* diffusion of the pair of substitutional Cl and a vacancy on Al sites along the Σ5 (310)[001] symmetric tilt grain boundary in CsCl-type NiAl: RPBE (remark: not checked against measurements; a path might leave an antisite behind; a lower path may exist) ΔE$_m$ ([1$\bar{3}$0]) 3.06 eV, migration barrier along the easiest direction, referenced to bulk -0.66 eV, migration barrier in the easiest direction minus the bulk's, plus the segregation energy -2.72 eV